Calculated properties

Calculations on an O vacancy with 2 N in place of 2 O beside it near the interface of amorphous HfO2 on amorphous In2O3 (1.0 Å into the amorphous HfO2 from interface 1) with TASK (remark: one site in one model; one charge is only metastable; involves a charge at which two N have bonded as N2 or its anion; the defect moves or rebonds away from this site; includes a wider rearrangement of the stack; the same calculation in HSE06 missed its lab check) yield a (+2/+1) charge transition level above the VBM of amorphous In2O3 of 3.01 eV and a (+2/0) charge transition level above the VBM of amorphous In2O3 of 2.28 eV.